- monoclinic Pt3PdTe8 (space group C2/m), neutral Pd-on-Te antisite defect (Pd(Te)) (site 3 of 3), 36-atom cell, from the pure elements: PET-OMAD-S (machine-learned potential) (remark: doubtful: it relaxed to a cell whose proportions differ from the given one's by over 8%) formation energy 1.01 eV
- monoclinic Y4In2O (space group P21/m): DFT (r2SCAN) unit cell dimension a 6.366 angstrom, b-axis length 6.859 angstrom, lattice constant c 9.063 angstrom
- tetragonal Cs2PtH4 (100) (space group P42/mnm), 9.1 Å film: HSE12s calculated lowest direct band-gap energy E_dir 3.947 eV
- Zn2In2S5 (space group R3m): r²SCAN+D3(BJ) calculated width of the largest electronic gap close to E_F 0.387 eV, calculated energy separation between the highest filled and lowest empty states 0.387 eV; vs experiment: band gap 2.62 eV (IIIa, 300 K, direct, E perpendicular to c, reflection)